First-principles data

orthorhombic HfTa3Ga2 (space group Fmm2) was studied in r²SCAN, where its atomic volume equals 17 Å³ per atom.

Within r²SCAN, monoclinic Sc4SiAsTe2 (space group P2/m) is found to have an absorption cross section per unit volume of a small sphere in water from 400 to 700 nm of 14 μm²/μm³ and an absorption cross section per unit volume of a small sphere in water from 700 to 1350 nm of 4.8 μm²/μm³.

Within r²SCAN, monoclinic Sc4BiPTe2 (space group P2/m) is found to have a total DOS at the Fermi energy calculated with SOC of 0.53 per eV per atom.

Within r²SCAN, tetragonal Ni3RhPt12 (space group P4/mmm) is found to have a magnitude of the Ni spin magnetic moment with spin-orbit coupling of 1.00 μ_B, a magnitude of the Rh spin magnetic moment with spin-orbit coupling of 0.85 μ_B and a spin contribution to the total magnetic moment with SOC of 6.65 μB per formula unit.

trigonal Y2ScP3 (space group P-3m1) was studied in r²SCAN, where its CIELAB lightness equals 67, its a* value equals 0.00, its CIELAB b* equals 1 and its C* (CIELAB color) equals 1.

orthorhombic Mo12Ga2AlSi (space group Pmmm) was studied in r²SCAN, where its atomic volume equals 15 Å³ per atom.

Within r²SCAN, orthorhombic LaGaAl (space group Pnma) is found to have a reflectivity (450 nm) of 57 %, a reflectivity (550 nm) of 54 %, a reflectivity (633 nm) of 54 % and a reflectivity (650 nm) of 55 %.

Within r2SCAN+rVV10, monoclinic Rb2AcPaTe4 (space group P2/m) is found to have a magnitude of the Pa spin magnetic moment with spin-orbit coupling of 1.46 μ_B.